Calculated properties

| Compound | Symmetry | System | Theory | Remark | Result |
|---|---|---|---|---|---|
| monoclinic Sr2HfSnO6 | P21/c | Sc atom occupying a Hf lattice site (Sc_Hf), 1 in 4 | r²SCAN+rVV10 | - | theoretical widest gap near the Fermi level 4.980 eV; theoretical gap between filled and empty levels 0.000 eV |
| double perovskite MgLa2GeO6 | - | Hf atom occupying a La lattice site (Hf_La), 1 in 8 | r²SCAN+D3(BJ)-ATM | - | substitution energy 4.3 eV |
| CdIn2SnO6 | R3 | neutral Cd-on-In antisite (site 2 of 2), 30-atom cell, from the pure elements | r²SCAN | - | defect formation energy 3.2 eV |
| cubic silver tetracyanoborate | P-43m | Pt atom occupying an Ag lattice site (Pt_Ag), 1 in 4 | GGA-PBEsol | - | mean distance from the doped site to its 4 nearest neighbours 2.037 Å; change in volume per atom -4.052 % |
| KGeF3 | - | (100) film, about 14 Å thick (on the ordered crystal's own axes), with Cs for the outermost K | HISS | - | electron affinity 0.6 eV |
| monoclinic Cu2CdGeSeTe3 | Cm | (010) surface plane, 12.8 Å film | HSE | - | electron affinity 4.3 eV |
| monoclinic Te3SeO8 | C2 | - | GGA-PBEsol | - | energy of formation -1.0 eV per atom |
| Zn4SSe2Te | R3m | (11-20) surface, 6.0 Å film | r²SCAN | - | surface energy 0.4 J/m² |
| FeNi6 | R-3 | (10-11) surface, 12.3 Å film | r²SCAN+rVV10 | doubtful: it includes the strain energy of another functional's geometry | surface energy 3.0 J/m² |
| monoclinic Au8Ga3Sn2 | C2/m | (100) surface plane, 13.4 Å film | HSE | - | theoretical band gap 0.0 eV |
| MgTiRh4Zn2 | P4/mmm | - | WC | - | density of states within about 0.4 eV of the Fermi level 0.434 states/eV per atom |
| CoPt2Ni2 | R3m | - | MACE-MPA-0 (machine-learned potential) | - | shear modulus (Hill average) 79.97 GPa; Young's modulus (Hill average) 214.1 GPa; elastic constant C11 374.7 GPa; elastic constant C12 172.7 GPa; elastic constant C13 145.2 GPa; elastic constant C33 322.4 GPa |